{"formula": "Al1 Mo1 Ti2", "sg": "P4/mmm", "case": "(110) face, 13.7 Å thin film", "xc": "r2SCAN+SOC", "surface energy [J/m²]": 2.27}
{"formula": "CdSe", "sg": "P42/mnm", "case": "(101) surface, 11.2 Å film", "xc": "LDA", "remark": "doubtful: it includes the strain energy of another functional's geometry", "surface energy [J/m²]": 0.40}
{"formula": "Sc2Pd2Ag", "sg": "P4/mbm", "case": "(100) surface, 11.0 Å film", "xc": "HSE06", "remark": "doubtful: it includes the strain energy of another functional's geometry", "surface energy [J/m²]": 1.41}
{"formula": "Tl2TiCl2Br4", "sg": "C2/m", "case": "(110) surface, 11.5 Å film", "xc": "PBEsol", "surface energy [J/m²]": 0.05}